Relaxed structures from a DFT study of C substituting for Si at the (011) twin boundary in C54 TiSi2

They can include metastable forms and reference structures, such as a clean host or a free molecule. Learned potentials proposed many of the starting structures, and made any amorphous part.

A slab (128 Si and 64 Ti atoms), relaxed in r2SCAN with the first 40 atoms held:
192
Lattice="9.5577 5.9227 0 -9.5577 5.9227 0 0 0 36.36" pbc="T T F"
Si 0.636 0.672 14.702
Si -5.349 3.63 14.705
Si -0.57 3.63 14.705
Si 4.209 3.63 14.705
Si -4.143 6.595 14.702
Si 0.636 6.595 14.702
Si 5.415 6.595 14.702
Si -0.57 9.553 14.705
Si -2.964 2.669 15.547
Si 1.815 2.669 15.547
Si -6.527 5.633 15.548
Si -1.748 5.633 15.548
Si 3.031 5.633 15.548
Si 7.81 5.633 15.548
Si -2.964 8.592 15.547
Si 1.815 8.592 15.547
Ti -0.604 1.732 16.701
Ti -4.108 4.691 16.7
Ti 0.671 4.692 16.7
Ti 5.45 4.691 16.7
Ti -5.383 7.656 16.701
Ti -0.604 7.655 16.701
Ti 4.175 7.655 16.701
Ti 0.671 10.614 16.7
Si -2.963 2.673 17.856
Si 1.816 2.673 17.856
Si -6.526 5.635 17.856
Si -1.747 5.635 17.856
Si 3.032 5.635 17.856
Si 7.811 5.635 17.856
Si -2.963 8.596 17.856
Si 1.816 8.596 17.856
Si 0.637 0.671 18.694
Si -5.348 3.632 18.695
Si -0.569 3.632 18.695
Si 4.21 3.632 18.695
Si -4.142 6.594 18.694
Si 0.637 6.594 18.694
Si 5.416 6.594 18.694
Si -0.569 9.555 18.695
Si -0.008 2.989 6.579
Si 9.426 5.853 6.573
Si 0.735 7.449 6.568
Si -0.56 9.432 6.553
Si -0.536 5.366 6.796
Si -4.419 8.35 6.784
Si 4.263 4.925 6.906
Si -5.285 5.082 6.887
Si 5.314 8.141 6.872
Ti -2.912 4.303 7.719
Ti 6.658 4.265 7.738
Ti -6.589 7.26 7.705
Ti -1.77 7.393 7.747
Ti 1.782 10.273 7.724
Ti -1.791 1.45 7.766
Ti 1.797 4.38 7.789
Ti 3.052 7.21 7.761
Si 5.452 6.345 8.598
Si -4.144 6.397 8.602
Si -5.372 3.404 8.671
Si 0.597 0.403 8.803
Si -0.568 3.397 8.843
Si 4.156 3.359 8.784
Si 0.628 6.389 8.766
Si -0.587 9.334 8.9
Si 1.806 2.404 9.707
Si -2.97 2.451 9.745
Si -6.545 5.396 9.703
Si -1.754 5.393 9.718
Si 7.786 5.407 9.73
Si 1.843 8.353 9.726
Si 3.029 5.377 9.77
Si -2.982 8.345 9.757
Ti -0.577 1.499 10.738
Ti -4.157 4.473 10.7
Ti 0.648 4.459 10.739
Ti 5.409 4.461 10.727
Ti -5.336 7.391 10.702
Ti -0.574 7.419 10.728
Ti 4.227 7.406 10.688
Ti 0.651 10.389 10.742
Si -1.77 3.542 11.679
Si 3.022 3.503 11.685
Si -7.722 6.504 11.671
Si -2.955 6.492 11.679
Si 1.832 6.501 11.681
Si 6.597 6.493 11.681
Si 3.029 9.439 11.679
Si -1.769 9.459 11.683
Si 0.625 2.513 12.732
Si -5.335 5.475 12.717
Si -0.557 5.482 12.724
Si 4.218 5.474 12.722
Si -4.158 8.432 12.722
Si 0.628 8.444 12.721
Si 5.398 8.448 12.706
Si -0.561 11.404 12.725
Ti -1.748 1.594 13.668
Ti -2.968 4.554 13.673
Ti 1.814 4.551 13.669
Ti 6.588 4.554 13.673
Ti -6.522 7.511 13.673
Ti -1.744 7.516 13.669
Ti 3.035 7.515 13.674
Ti 1.815 10.475 13.667
Ti -1.745 1.597 19.731
Ti -2.967 4.556 19.73
Ti 1.813 4.557 19.727
Ti 6.592 4.556 19.728
Ti -6.524 7.518 19.729
Ti -1.744 7.518 19.73
Ti 3.034 7.518 19.728
Ti 1.812 10.478 19.727
Si 0.625 2.531 20.683
Si -5.337 5.488 20.679
Si -0.553 5.488 20.681
Si 4.224 5.491 20.683
Si 0.623 8.448 20.682
Si 5.4 8.45 20.681
Si -4.155 8.451 20.681
Si -0.555 11.411 20.681
Si -1.757 3.547 21.73
Si 3.024 3.544 21.723
Si -7.74 6.496 21.721
Si -2.955 6.496 21.722
Si 1.825 6.502 21.725
Si 6.601 6.506 21.728
Si -1.755 9.461 21.727
Si 3.023 9.46 21.725
Ti -0.566 1.498 22.671
Ti -4.152 4.457 22.671
Ti 0.623 4.468 22.688
Ti 5.411 4.466 22.68
Ti -5.345 7.418 22.672
Ti -0.562 7.416 22.683
Ti 4.218 7.418 22.685
Ti 0.628 10.374 22.679
Si -2.957 2.423 23.637
Si 1.813 2.428 23.629
Si -6.534 5.377 23.635
Si 3.023 5.38 23.638
Si 7.805 5.376 23.635
Si -2.952 8.342 23.64
Si 1.825 8.335 23.639
Si -1.769 5.387 23.651
Si 0.618 0.449 24.658
Si -5.332 3.424 24.677
Si -0.577 3.432 24.664
Si 4.239 3.428 24.671
Si -4.141 6.374 24.651
Si 0.621 6.386 24.695
Si 5.414 6.379 24.678
Si -0.553 9.344 24.686
Ti -1.764 1.421 25.644
Ti 6.616 4.331 25.645
Ti -6.523 7.338 25.598
Ti -1.74 7.313 25.646
Ti 3.038 7.324 25.634
Ti 1.823 10.283 25.649
Ti -2.943 4.378 25.703
Ti 1.824 4.356 25.655
Si 0.601 2.3 26.555
Si -5.349 5.32 26.59
Si 4.221 5.297 26.648
Si -4.123 8.216 26.582
Si 0.66 8.245 26.646
Si -0.602 11.21 26.612
Si 5.424 8.26 26.673
Si -0.568 5.319 26.76
Si 1.847 6.243 27.539
Si 6.557 6.244 27.52
Si -7.751 6.312 27.467
Si 3.123 3.314 27.557
Si -1.726 9.201 27.644
Si 3.054 9.251 27.646
Si -1.71 3.336 27.692
Si -2.958 6.333 27.657
Ti -0.666 1.233 28.537
Ti 0.827 4.087 28.528
Ti 5.458 4.153 28.534
Ti -4.225 4.343 28.593
Ti -5.381 7.224 28.57
Ti 4.191 7.179 28.639
Ti 0.667 10.267 28.573
Ti -0.468 7.221 28.692
Si -3.085 2.332 29.487
Si -2.826 7.96 29.493
Si -6.531 4.931 29.605
Si 1.871 8.328 29.565
Si -7.938 6.808 29.749
Si 6.793 5.999 29.848
Si 1.848 6.047 29.88
